Simulation summary

Ti3S3Se2Te (Cm) by r2SCAN+SOC (remark: doubtful: it includes the strain energy of another functional's geometry) -> formation enthalpy -1.3 eV/atom
NaPbIrH6 (P3m1) by DFT-PBEsol -> formation enthalpy -0.2 eV/atom
YIr2B2C (I4/mmm) by DFT (LDA) (remark: doubtful: it includes the strain energy of another functional's geometry) -> formation enthalpy -0.6 eV/atom
VPd2 (Cmcm) by DFT (LDA) (remark: doubtful: it includes the strain energy of another functional's geometry) -> formation enthalpy -0.3 eV/atom
RbK4AuSb2 (R-3m) by SevenNet-0+D3(BJ) (machine-learned potential) -> formation enthalpy -0.5 eV/atom
Cu4SnGeS6 (Cm) by DFT-r2SCAN -> formation enthalpy -0.4 eV/atom
La2YFe2RuSi6 (C2/m) by DFT-PBEsol -> formation enthalpy -0.7 eV/atom
Sc3NiAl5 (P-62m) by DFT-PBEsol -> formation enthalpy -0.6 eV/atom